First-principles data

Task: estimate the B3LYP-D4/C-PCM result for the third transition state in the aqueous cleavage of the Si-Sb bond of Si(OH)3-SbH2 (a cluster model of antimony-doped silicon) by water (3 further explicit waters, in pure water, associative path; at this point: H transfer).
Answer: Si-Sb distance (bond to the leaving group) 4.520 Å and magnitude of the imaginary frequency 1287 cm-1

Q: What does B3LYP-D4/C-PCM give for aqueous Si(OH)3-SbH2 (before any attack on the bond shown by the dash)?
A: The Si-Sb distance (bond to the leaving group) is 2.591 Å.